compound & space group & case & method & average DOS within approximately ±0.4 eV of the Fermi level [states/eV per atom] \\
\hline
Zr$_2$Ti$_2$Hf$_3$Si$_5$ & C2, No. 5 & pressurized to 1.5 GPa & r²SCAN+rVV10 & 0.616 \\